Simulation summary

Ga5P3Se3 (Pmm2) by LDA (remark: doubtful: it includes the strain energy of another functional's geometry) -> enthalpy of formation -0.45 eV/atom
LiLu2RuO6 (P21/c), -1.6% uniaxial strain along [010] by GGA-PBEsol -> lowest zone-centre optic mode frequency (negative when imaginary) 55.58 cm-1
Ga3BP3Sb (Amm2) by TM -> enthalpy of formation -0.16 eV/atom
B3N2P (Imm2) by GGA-PBEsol (remark: without LO-TO splitting) -> highest-frequency Γ mode without LO–TO splitting 993 cm-1